First-principles data

| Formula | Space group | System | Theory | E_strain [meV atom⁻¹] | Uniaxial stress (tension positive) [GPa] |
|---|---|---|---|---|---|
| ordered ZnS₀.₄Se₀.₂Te₀.₄ | R3m | under uniaxial strain of +0.5% in the [11̄00] direction | DFT-r2SCAN | 0.146 | 0.392 |